At the r2SCAN+D3(BJ) level, a neutral C interstitial (C<sub>i</sub>) in TiV<sub>3</sub>O<sub>6</sub> [#160] (30-atom cell, chemical potentials of the pure elements) (remark: doubtful: it includes the strain energy of another functional's geometry) shows a formation energy of 3.89 eV.

According to MACE-MPA-0 (machine-learned potential), a neutral Te interstitial in Pb2SeTe [Pmm2] (32-atom cell, from the pure elements) (remark: doubtful) has a formation energy of 0.87 eV.

According to DFT (PBEsol), a neutral Au-on-Sr antisite defect (Au<sub>Sr</sub>) in Sr<sub>2</sub>AuSb [#123] (32-atom cell, chemical potentials of the pure elements) has a formation energy of 2.33 eV.

At the r2SCAN+D3(BJ) level, a neutral vacant As site (Va<sub>As</sub>) (next to 6 Hf) in SrHf<sub>3</sub>As<sub>4</sub> [#194] (48-atom cell, chemical potentials of the pure elements) shows a formation energy of 3.32 eV.

According to hybrid DFT (HSE06), a neutral vacant In site (Va<sub>In</sub>) (site 1 of 2) in Cu<sub>2</sub>In<sub>2</sub>SiS<sub>6</sub> [#9] (44-atom cell, chemical potentials of the pure elements) (remark: doubtful: it includes the strain energy of another functional's geometry) has a formation energy of 3.97 eV.

At the DFT (PBEsol) level, a neutral vacant B site (Va<sub>B</sub>) in GaAlBN<sub>3</sub> [#9] (36-atom cell, chemical potentials of the pure elements) (remark: doubtful: the cell, or its vacuum, may be too small for this result) shows a formation energy of 7.63 eV.

According to BEEF-vdW, a neutral vacant O site (Va<sub>O</sub>) (site 4 of 4) in NaLaNiWO<sub>6</sub> [#11] (40-atom cell, chemical potentials of the pure elements) (remark: doubtful: it includes the strain energy of another functional's geometry) has a formation energy of 4.05 eV.

At the OFR2 level, a neutral vacant K site (Va<sub>K</sub>) in KBi<sub>2</sub>SbO<sub>6</sub> [#146] (40-atom cell, chemical potentials of the pure elements) (remark: doubtful: it includes the strain energy of another functional's geometry) shows a formation energy of 3.52 eV.

At the hybrid DFT (HSE06) level, a neutral Sn interstitial (Sn<sub>i</sub>) in CaSnO<sub>3</sub> [#14] (40-atom cell, chemical potentials of the pure elements) (remark: doubtful: it includes the strain energy of another functional's geometry) shows a formation energy of 6.29 eV.

At the DFT (r2SCAN) level, a neutral vacant Cu site (Va<sub>Cu</sub>) in Ni<sub>2</sub>CuAl<sub>2</sub> [#160] (35-atom cell, chemical potentials of the pure elements) shows a formation energy of 1.31 eV.

At the DFT (r2SCAN) level, a neutral Cu vacancy in Ni7Cu2 [P-31m] (27-atom cell, Ni-rich) shows a formation energy of 1.60 eV.

At the hybrid DFT (HSE06) level, a neutral vacant C site (Va<sub>C</sub>) in CsBC<sub>4</sub>N<sub>4</sub> [#15] (40-atom cell, chemical potentials of the pure elements) shows a formation energy of 2.53 eV.

According to DFT (LDA), a neutral Al interstitial (Al<sub>i</sub>) in GaAlS<sub>3</sub> [#155] (70-atom cell, chemical potentials of the pure elements) (remark: doubtful: it includes the strain energy of another functional's geometry) has a formation energy of 0.57 eV.

At the WC level, a neutral vacant Cd site (Va<sub>Cd</sub>) (site 2 of 4) in ordered Cd<sub>0.875</sub>Zn<sub>0.125</sub>S [#44] (32-atom cell, chemical potentials of the pure elements) (remark: doubtful: it includes the strain energy of another functional's geometry) shows a formation energy of 2.47 eV.

At the DFT (PBEsol) level, a neutral vacant Rh site (Va<sub>Rh</sub>) (site 2 of 3) in La<sub>2</sub>Rh<sub>4</sub>ZnGa<sub>3</sub> [#115] (30-atom cell, chemical potentials of the pure elements) shows a formation energy of 1.76 eV.

According to PET-OMat-S (machine-learned potential), a neutral vacant Se site (Va<sub>Se</sub>) (site 1 of 4) in a sheet of ordered In<sub>0.875</sub>Ga<sub>0.125</sub>Se (32-atom cell, chemical potentials of the pure elements) has a formation energy of 2.42 eV.

At the hybrid DFT (HSE06) level, a neutral Zn-on-Te antisite defect (Zn<sub>Te</sub>) (site 4 of 5) in ordered Cd<sub>0.4</sub>Zn<sub>0.6</sub>Te [#160] (40-atom cell, chemical potentials of the pure elements) (remark: doubtful: it includes the strain energy of another functional's geometry) shows a formation energy of 3.87 eV.

According to DFT (r2SCAN), a neutral Rh-on-Mg antisite defect (Rh<sub>Mg</sub>) (site 1 of 2) in Mg<sub>2</sub>FeRh<sub>4</sub>Ge [#123] (32-atom cell, chemical potentials of the pure elements) has a formation energy of 1.99 eV.

According to r2SCAN+D3(BJ), a neutral Se-on-Pt antisite defect (Se<sub>Pt</sub>) in 1T-PtSe<sub>2</sub> [#164] (27-atom supercell, Pt-rich conditions) has a formation energy of 2.72 eV.

At the r2SCAN+D4 level, a neutral vacant Al site (Va<sub>Al</sub>) (next to 1 As and 3 P) in ordered In<sub>0.5</sub>Al<sub>0.5</sub>P<sub>0.75</sub>As<sub>0.25</sub> [#156] (32-atom cell, chemical potentials of the pure elements) shows a formation energy of 4.94 eV.

At the DFT (r2SCAN) level, a neutral vacant Mg site (Va<sub>Mg</sub>) (site 2 of 2) in Mg<sub>2</sub>Au [#62] (24-atom supercell, Mg-rich conditions) shows a formation energy of 1.25 eV.

At the DFT (PBEsol) level, a neutral vacant Ag site (Va<sub>Ag</sub>) (site 1 of 2) in TiAu<sub>12</sub>Ag<sub>3</sub> [#123] (32-atom cell, chemical potentials of the pure elements) shows a formation energy of 0.81 eV.

According to r2SCAN+SOC, a neutral vacant Ga site (Va<sub>Ga</sub>) (site 1 of 3) in ordered In<sub>0.5</sub>Ga<sub>1.5</sub>NAs [#6] (32-atom cell, chemical potentials of the pure elements) (remark: doubtful: it includes the strain energy of another functional's geometry) has a formation energy of 2.06 eV.

At the vdW-DF-C09 level, a neutral vacant Zn site (Va<sub>Zn</sub>) in La<sub>13</sub>Zn<sub>2</sub> [#2] (30-atom supercell, La-rich conditions) (remark: doubtful: it includes the strain energy of another functional's geometry) shows a formation energy of 1.19 eV.

At the SOGGA level, a neutral vacant C site (Va<sub>C</sub>) (next to 3 Mo and 1 Si) in MoSi<sub>2</sub>C<sub>3</sub> [#186] (48-atom cell, chemical potentials of the pure elements) shows a formation energy of 0.82 eV.

At the r2SCAN+D3(BJ)-ATM level, a neutral vacant F site (Va<sub>F</sub>) (site 4 of 4) in KSb<sub>4</sub>F<sub>13</sub> [#82] (36-atom cell, chemical potentials of the pure elements) (remark: doubtful: it includes the strain energy of another functional's geometry) shows a formation energy of 4.72 eV.

At the vdW-DF-cx level, a neutral Te vacancy in Cd4Se3Te [P-4m2] (32-atom cell, from the pure elements) (remark: doubtful: it includes the strain energy of another functional's geometry) shows a formation energy of 2.43 eV.

According to DFT (PBEsol), a neutral Cl-on-S antisite defect (Cl<sub>S</sub>) in Gd<sub>2</sub>SCl<sub>4</sub> [#15] (28-atom cell, chemical potentials of the pure elements) has a formation energy of -0.38 eV.

According to DFT (r2SCAN), a neutral vacant Ga site (Va<sub>Ga</sub>) in CeNiGa [#189] (27-atom cell, chemical potentials of the pure elements) has a formation energy of 2.51 eV.

At the PET-OMat-S (machine-learned potential) level, a neutral H interstitial (H<sub>i</sub>) in Sr<sub>2</sub>PdGa<sub>3</sub> [#187] (24-atom cell, chemical potentials of the pure elements) shows a formation energy of -0.20 eV.

According to PET-OMAD-S (machine-learned potential), a neutral B interstitial (B<sub>i</sub>) in Zr<sub>2</sub>PbO<sub>2</sub> [#139] (25-atom cell, chemical potentials of the pure elements) has a formation energy of 1.12 eV.

According to DFT (r2SCAN), a neutral Ga vacancy (site 1 of 2) in InGa4AlSb6 [P2] (24-atom cell, from the pure elements) (remark: doubtful: the k-mesh, or the interpolation on it, may be too coarse) has a formation energy of 2.27 eV.